orthorhombic ordered K0.5Na0.5LaTi2O6 [Imm2] by SCAN (remark: doubtful: it includes the strain energy of another functional's geometry) -> energy of formation -3.43 eV/atom